crystal & symmetry & system & experiment & theory & remark & result \\
\hline
AlP & - & film, in (110) orientation,, ~10 Å thick, outermost P replaced by As & - & PBEsol & - & calculated smallest direct gap 1.277 eV \\
Al$_{2}$O$_{3}$ & Pbcn, no. 60 & - & Al2O3 (α (sapphire), R-3c): band gap 8.8 eV & r2SCAN & - & calculated smallest direct gap 6.189 eV \\
ZrSe$_{2}$ & P-3m1, no. 164 & +0.75% biaxial strain in the (0001) plane & unstrained ZrSe2 (P-3m1): band gap 1.2 eV & TASK & - & calculated widest gap near the Fermi level 0.780 eV; calculated gap between filled and empty levels 0.780 eV \\
Fe$_{2}$MoB$_{4}$ & Immm, no. 71 & - & - & LDA & - & density of states within about 0.2 eV of the Fermi level 0.560 states/eV per atom; spin polarisation near the Fermi level -60.01 %; largest spin moment on one atom 0.697 μB \\
Nb$_{3}$Ta$_{2}$HfN$_{6}$ & Pm, no. 6 & Zr$_{\mathrm{Nb}}$ center (site 1 of 3), sublattice concentration 1/6 & - & optB88-vdW & doubtful: it includes the strain energy of another functional's geometry & substitution energy -1.2 eV \\
Cu & - & (111) film, about 10 Å thick, with Au for the outermost Cu & - & PBEsol & - & calculated band gap 0.0 eV \\
WMoGe2Si2 & Cmmm & (010) surface, 8.1 Å film & - & PET-MAD-S 1.6 (machine-learned potential) & - & surface energy 1.6 J/m² \\
rock-salt TiN(001) slab & Fm-3m, no. 225 & d$_{slab}$ = 10.6 Å & - & PBE & - & surface energy 1.2 J/m² \\
ordered Si$_{0.375}$Ge$_{0.625}$ & P-43m, no. 215 & - & - & GFN1-xTB (tight binding) & - & volume 23 Å³ per atom \\
SiC & I-4m2 & Bi substituting for Si, under +0.5% of biaxial strain in the (001) plane, 1 in 16 & - & PBE & - & lattice constant a 3.112 Å; lattice constant c 4.480 Å; mean distance from the doped site to its 4 nearest neighbours 2.168 Å; change in volume per atom 2.268 % \\
cubic SnBaO$_{3}$ & Pm-3m, no. 221 & Tl$_{\mathrm{Ba}}$ center, sublattice concentration 1/8 & undoped SnBaO3 (perovskite, Pm-3m): band gap 3.1 eV & PBEsol & - & calculated widest gap near the Fermi level 0.514 eV; calculated gap between filled and empty levels 0.000 eV \\
WTe$_{2}$ & - & In$_{\mathrm{W}}$ center in a sheet, doped with 8.33% indium & - & LDA & - & work function 4.8 eV \\